DFT results

Task: estimate the DFT (r2SCAN) result for Au$_{2}$CuSr (space group R-3m, no. 166).
Answer: energy of formation -0.50 eV/atom

Q: What does r2SCAN+rVV10 give for PbSrBa$_{2}$Se$_{4}$ (space group P2/m, no. 10)?
A: The hole mass (at 15° from [101]) is 0.75 m_e, the hole mass (along b) is 0.78 m_e and the hole mass (at 15° from [10−1]) is 1.8 m_e.